{"formula": "c-In2O3", "case": "Cd-for-In substitution (CdIn), -1 charge state, on the C2 indium site", "xc": "hybrid DFT (HSE06)", "distance between Cd and its 2 nearest O neighbours [Å]": 2.22, "Cd–O stretching force constant for the 2 nearest O neighbors [eV/Å²]": 4.6, "Cd–O distance (3rd to 4th nearest O atoms) [Å]": 2.33, "Cd–O stretching force constant for the 3rd to 4th nearest O atoms [eV/Å²]": 2.1, "d(Cd–O) for the 5th–6th nearest O atoms [Å]": 2.34, "radial spring constant between cadmium and the 5th to 6th closest oxygen atoms [eV/Å²]": 2.1}